First-principles data

crystal & symmetry & method & atomic volume [Å3/atom] \\
\hline
Al2GaP3 & Imm2 & GFN1-xTB (tight binding) & 21.8 \\